HSE06 run on AgAsO3 (space group C2/m), (110) surface, 4.1 Å film finished: calculated energy gap = 3.15 eV
PBEsol+DMFT run on hexagonal CsVCl₃ (space group P6₃/mmc, hexagonal), (112̄0)-oriented surface, 7.2-Å-thick slab (remark: not the ground state) finished: calculated energy gap = 2.56 eV
HISS run on MgCd₈ (space group I4/mmm, tetragonal) finished: calculated energy gap = 0.00 eV
HSEsol+SOC run on Ag₂AuVS₄ (space group I4̄2m, tetragonal), (1 0 0)-oriented surface, 13.8-Å-thick slab finished: calculated energy gap = 0.64 eV